DFT results

| Crystal | Symmetry | System | Functional | Remark | Maximum zone-center phonon frequency (no LO-TO splitting) [cm⁻¹] | observed |
|---|---|---|---|---|---|---|
| cubic MnAuPt₆ | No. 225 | - | r²SCAN | not the ground state; without LO-TO splitting | 193 | - |
| trigonal CdPb₅S₆ | No. 164 | - | SevenNet-l3i5 (machine-learned potential) | without LO-TO splitting | 241 | - |
| orthorhombic elemental sulfur | No. 67 | at 1.5 GPa | rVV10 | without LO-TO splitting | 706 | S (orthorhombic (rhombic), Fddd) at ambient pressure: highest zone-centre phonon 473 cm⁻¹ (polycrystal, 300 K, Raman-active Ag internal mode, Raman scattering) |
| cubic SnInAg₆ | No. 225 | - | GGA-PBEsol | without LO-TO splitting | 164 | - |
| Ca2Rh3As | R-3m | +1% biaxial strain in the (0001) plane | HSE06 | without LO-TO splitting | 260 | - |
| tetragonal GaPt₅P | No. 123 | - | GGA-PBEsol | without LO-TO splitting | 362 | - |
| trigonal Ti₄S₅Te₃ | No. 156 | +1.2% uniaxial strain along [11-20] | rVV10 | without LO-TO splitting | 340 | - |
| orthorhombic ZnPbCd₂STe₃ | No. 38 | - | r²SCAN | without LO-TO splitting | 195 | - |
| orthorhombic InScSe₂ | No. 38 | - | GGA-PBEsol | without LO-TO splitting | 212 | - |
| cubic RhIrScMg | No. 216 | - | GGA-PBEsol | without LO-TO splitting | 316 | - |
| trigonal Al₃GaN₂P₂ | No. 156 | - | GGA-PBEsol | without LO-TO splitting | 687 | - |
| trigonal Al₂Ca₂Se₅ | No. 164 | - | vdW-DF3-opt1 | without LO-TO splitting | 461 | - |
| tetragonal Ga₄ScN₅ | No. 119 | - | MACE-MPA-0 (machine-learned potential) | without LO-TO splitting | 698 | - |
| tetragonal RhZr₂Mg | No. 99 | - | optB88-vdW | without LO-TO splitting | 283 | - |
| Co2TiAl | P4/mmm | - | GGA-PBEsol | without LO-TO splitting | 368 | - |
| monoclinic AlGa₂N₂Sb | No. 8 | - | PET-OMAD-S (machine-learned potential) | without LO-TO splitting | 698 | - |
| V8Pd | I4/mmm | at 3 GPa | GGA-PBEsol | without LO-TO splitting | 339 | - |
| tetragonal Ga₂Sr₃O₆ | No. 139 | - | r²SCAN | without LO-TO splitting | 652 | - |
| rhombohedral KFrBr₂ | No. 166 | - | PET-MAD-S 1.6+D3(BJ) (machine-learned potential) | without LO-TO splitting | 113 | - |
| monoclinic Cu₄SiGeS₆ | No. 8 | on the lattice of Cu4SiGeSe6 | GGA-PBEsol | without LO-TO splitting | 429 | - |
| trigonal Si₃Ge₂Sn | No. 156 | - | PET-OMat-S (machine-learned potential) | without LO-TO splitting | 463 | - |
| tetragonal CuNiZrSi₂ | No. 119 | - | HSE06 | without LO-TO splitting | 507 | - |
| tetragonal Sb₂O₂Se | No. 139 | - | MACE-MPA-0 (machine-learned potential) | without LO-TO splitting | 385 | - |
| tetragonal Zn₄Pt₂Ba | No. 139 | - | GGA-PBEsol | without LO-TO splitting | 214 | - |